First-principles data

According to vdW-DF-C09, the (11-20) surface of Zr6AlN (space group R-3) (12.6 Å film) has a workfunction of 2.9 eV.
According to r²SCAN+D3(BJ), the (11-20) GaRbPH surface (space group P3m1) (3.9 Å thick layer) has an ionization energy of 3.5 eV.
At the PBEsol level, a neutral Br vacancy defect (Vac(Br)) in OsK2Br6 (space group Fm-3m) (36-atom cell, μi = μi(pure element)) shows a defect formation enthalpy ΔHf of 1.8 eV.
According to r²SCAN, Lu-site Hf (Hf(Lu)) in AlPtLu (space group Pnma) (1/8 substitution) has a DOS within ~0.4 eV of EF of 0.460 states/eV per atom.